According to hybrid DFT (HSE06), VFe4AlSi2 (space group R-3m) has a calculated band gap of 1.45 eV.

According to hybrid DFT (HSE06), BaHgO2 (space group P63/mmc) has a calculated band gap of 4.01 eV.

At the DFT (PBEsol) level, La4O4TeS (space group Cmmm) shows an isotropic aggregate V_P of 4.275 km/s, a transverse elastic wave velocity in the polycrystal of 2.180 km/s and a Debye temperature (elastic) of 266.0 K.

According to DFT (r2SCAN), chalcopyrite-type P2SiZn (-2% uniaxial strain along [110]) has a static ε_r of 11.2. In the lab, unstrained P2SiZn (I-42d) shows a static permittivity of 11.2.

At the DFT (r2SCAN) level, AgGaMg2Te4 (space group I-42m, tetragonal) (+3% uniaxial strain along [001]) (remark: without LO-TO splitting) shows an ω_max(Γ) of 261 cm^-1.

At the EAM (force field) level, Fe2NiPt5 (space group I4/mmm, tetragonal) (-3.6% biaxial strain in the (001) plane) shows a minimum optical phonon frequency ω_min at the Γ point (imaginary modes negative) of 43.57 cm^-1.

According to DFT (r2SCAN), GaLi3O8P2 (space group C2/m, monoclinic) has a calculated smallest direct gap of 5.340 eV.

According to DFT (r2SCAN), HgS2Zn (space group Pna21, orthorhombic) (-1% biaxial strain in the (001) plane) (remark: without LO-TO splitting) has an ω_max(Γ) of 328 cm^-1.